Task: estimate the transition-state theory on r²SCAN+rVV10 result for tricarbonyl(trimethylenemethane)ruthenium adsorbed on α-cristobalite SiO2(101) with 4.9 OCH3 per nm² (1.63 nm² cell, gas at 10 Pa) (remark: not checked against measurements).
Answer: log10 of the equilibrium fractional coverage by the intact molecule at 250 °C, ignoring reactions -8.7

Task: estimate the transition-state theory on optB88-vdW//r²SCAN+rVV10 result for tricarbonyl(trimethylenemethane)ruthenium adsorbed on clean tantalum (110) surface (A = 1.23 nm², P = 10 Pa) (remark: not checked against measurements; the adsorbed molecule has a nearly broken bond).
Answer: log10 of the equilibrium fractional coverage by the intact molecule at 250 °C, ignoring reactions 0.0

Q: What does transition-state theory on r²SCAN+rVV10 give for RuO4 adsorbed on dimerized Ge(100)-(2×1) surface saturated with one H atom per dimer atom (A = 1.28 nm², P = 10 Pa) (remark: not checked against measurements; an electron probably moves on adsorption)?
A: The log10 of the equilibrium fractional coverage by the intact molecule at 250 °C, ignoring reactions is -6.2.

Q: What does transition-state theory on rev-vdW-DF2//r²SCAN+rVV10 give for H2O adsorbed on a full inhibitor layer of 1-hexyne (bound by BuCCH → C6H9* + ½ H2; 5.4 per nm²) on clean tungsten (110) surface (A = 1.48 nm², P = 10 Pa) (remark: r2SCAN+rVV10 missed its lab check on layers' densities and losses)?
A: The log10 of the equilibrium fractional coverage by the intact molecule at 250 °C, ignoring reactions is -8.0.

Task: estimate the transition-state theory on HSE06-D3(BJ)//r²SCAN+rVV10 result for butanethiol adsorbed on monoclinic HfO2(-111) hydroxylated to 2.3 OH/nm² at terminal sites and 2.3 OH/nm² at bridging sites (A = 1.31 nm², P = 10 Pa) (remark: not checked against measurements).
Answer: log10 of the equilibrium fractional coverage by the intact molecule at 250 °C, ignoring reactions -1.5

Task: estimate the transition-state theory on optB88-vdW//r²SCAN+rVV10 result for MoO2Cl2 adsorbed on a full inhibitor layer of butanethiol (bound by BuSH → C4H9S* + ½ H2; 5.7 per nm²), less one molecule per cell, on (2×2) oxygen-covered Ru(0001) surface (¼ ML in threefold hcp sites) (A = 1.76 nm², P = 10 Pa) (remark: not checked against measurements; it binds more strongly between the inhibitors; rates may be too high at low temperature; the reference layer relaxed to a lower form; with estimated vibrations).
Answer: log10 of the equilibrium fractional coverage by the intact molecule at 400 °C, ignoring reactions -8.5

Q: What does transition-state theory on r²SCAN+rVV10 give for Si2Cl6 adsorbed on a full inhibitor layer of aniline (bound by aniline → C6H6N* + ½ H2; 5.4 per nm²) on clean copper (111) surface (A = 1.48 nm², P = 10 Pa) (remark: not checked against measurements; with estimated vibrations)?
A: The log10 of the equilibrium fractional coverage by the intact molecule at 400 °C, ignoring reactions is -11.3.

Q: What does transition-state theory on rev-vdW-DF2//r²SCAN+rVV10 give for bis(ethylcyclopentadienyl)ruthenium adsorbed on a full inhibitor layer of (dimethylamino)trimethylsilane (bound by SiMe3(NMe2) → SiC5H14N* + ½ H2; 1.9 per nm²), less one molecule per cell, on clean iridium (111) surface (A = 1.59 nm², P = 10 Pa) (remark: not checked against measurements; with estimated vibrations)?
A: The log10 of the equilibrium fractional coverage by the intact molecule at 250 °C, ignoring reactions is -4.4.

Q: What does transition-state theory on r²SCAN+rVV10 give for bis(ethylcyclopentadienyl)ruthenium adsorbed on bare cubic TaN(100), distorted (1.54 nm² cell, gas at 10 Pa) (remark: not checked against measurements; a structure isn't fully relaxed; the ideal slab's distortion is peculiar to this cell)?
A: The log10 of the equilibrium fractional coverage by the intact molecule at 250 °C, ignoring reactions is -2.7.

Q: What does transition-state theory on optB88-vdW//r²SCAN+rVV10 give for bis(ethylcyclopentadienyl)ruthenium adsorbed on a full inhibitor layer of butanethiol (bound by BuSH + NH2* → C4H9S* + NH3; 3.4 per nm²), less one molecule per cell, on NH2/H-terminated Si(100)-(2×1) (one of each per dimer, all NH2 on the same side of the dimer row) (A = 1.18 nm², P = 10 Pa) (remark: not checked against measurements; crowded by its periodic images; with estimated vibrations)?
A: The log10 of the equilibrium fractional coverage by the intact molecule at 250 °C, ignoring reactions is -1.3.

Q: What does transition-state theory on ωB97M-V//r²SCAN+rVV10 give for H2 adsorbed on amorphous Ta2O5 with 4.7 OH per nm², carrying the product of O-H* + Ru(dmpd)2 → O-Ru(dmpd)* + Hdmpd (1.27 nm² cell, gas at 10 Pa) (remark: not checked against measurements; one patch of a glass that a learned potential made; the precursor's own reaction is doubtful; the reference surface relaxed to a lower form; the slab has a lower form)?
A: The log10 of the equilibrium fractional coverage by the intact molecule at 250 °C, ignoring reactions is -6.7.

Task: estimate the transition-state theory on rev-vdW-DF2//r²SCAN+rVV10 result for Mo(CO)6 adsorbed on a full inhibitor layer of diethyl sulfide (bound by Et2S → C2H5S* + C2H5*; 2.2 per nm²), less one molecule per cell, on clean (100)-oriented TiN surface (A = 1.78 nm², P = 10 Pa) (remark: not checked against measurements; the inhibitors move aside, over an unknown barrier; with estimated vibrations).
Answer: log10 of the equilibrium fractional coverage by the intact molecule at 250 °C, ignoring reactions -7.2

Task: estimate the transition-state theory on r²SCAN+rVV10 result for MoO2Cl2 adsorbed on a full inhibitor layer of acetic acid (bound by AcOH + OH* → C2H3O2* + H2O; 4.1 per nm²), less one molecule per cell, on amorphous MoO3 slab with a surface OH density of 4.1 per nm², modeling the native oxide on molybdenum (A = 1.46 nm², P = 10 Pa) (remark: not checked against measurements; a structure isn't fully relaxed; one patch of a glass that a learned potential made; the reference layer relaxed to a lower form; with estimated vibrations).
Answer: log10 of the equilibrium fractional coverage by the intact molecule at 400 °C, ignoring reactions -9.3

Q: What does transition-state theory on r²SCAN+rVV10 give for tetrakis(dimethylamido)hafnium adsorbed on a full inhibitor layer of (dimethylamino)trimethylsilane (bound by SiMe3(NMe2) + H* → SiC3H9* + C2H7N; 2.3 per nm²) on hydroxylated rutile SnO2(110), with 4.7 terminal OH and 4.7 bridging OH per nm² (1.29 nm² cell, gas at 10 Pa) (remark: not checked against measurements; sensitive to the slab's thickness; with estimated vibrations)?
A: The log10 of the equilibrium fractional coverage by the intact molecule at 250 °C, ignoring reactions is -10.4.

Q: What does transition-state theory on ωB97M-V//r²SCAN+rVV10 give for H2 adsorbed on β-Si3N4(0001) with 6.0 OH and 6.0 NH per nm², carrying the product of O-H* + Mo(NtBu)2(NMe2)2 → O-Mo(NtBu)2(NMe2)* + HNMe2 (A = 1.50 nm², P = 10 Pa) (remark: not checked against measurements; the precursor's own reaction is doubtful; the slab has a lower form)?
A: The log10 of the equilibrium fractional coverage by the intact molecule at 250 °C, ignoring reactions is -7.7.

Task: estimate the transition-state theory on optB88-vdW//r²SCAN+rVV10 result for HfCl4 adsorbed on a full inhibitor layer of aniline (bound by aniline → C6H6N* + ½ H2; 3.0 per nm²) on bare Rh(111) (0.99 nm² cell, gas at 10 Pa) (remark: not checked against measurements; its electronic state is in doubt; r2SCAN+rVV10's magnetism here may be an artefact; with estimated vibrations).
Answer: log10 of the equilibrium fractional coverage by the intact molecule at 250 °C, ignoring reactions -2.0